Simulation summary

## MoMn<sub>2</sub>Ga in Fm-3m, No. 225, (110) surface, film thickness 8.2 Å
r2SCAN meta-GGA results
remark: doubtful
vacuum work function: 4.49 eV